First-principles data

Y2Pt3Cu in P63/mmc, (10-11) surface
functional: DFT (r2SCAN)
surface energy: 1.54 J/m2

orthorhombic Ga3 Mg2 Mn1 in Cmcm, No. 63, (111)-oriented surface
functional: DFT (r2SCAN)
surface energy: 0.94 J/m2

monoclinic In4 S2 Se3 in C2/m, No. 12, (100)-oriented surface
functional: r²SCAN+rVV10
surface energy: 0.32 J/m2

Ag5Al4 in P-1, (001) surface
functional: DFT (r2SCAN)
surface energy: 0.91 J/m2

orthorhombic potassium plumbate in Cmc2_1, No. 36, (100)-oriented surface
functional: r²SCAN+rVV10
surface energy: 0.52 J/m2

AgZnGaSe3 in Cc, (010) surface
functional: DFT (r2SCAN)
surface energy: 0.36 J/m2

emplectite BiCuS2, (015)-oriented surface
functional: r²SCAN+rVV10
surface energy: 0.50 J/m2

orthorhombic Ge4 Pd4 Tm3 in Immm, No. 71, (001)-oriented surface
functional: DFT (r2SCAN)
surface energy: 1.35 J/m2